BiSbO2I2 (Pmma, no. 51) by DFT-HSE06 => calculated minimum vertical gap between the valence and conduction bands 2.48 eV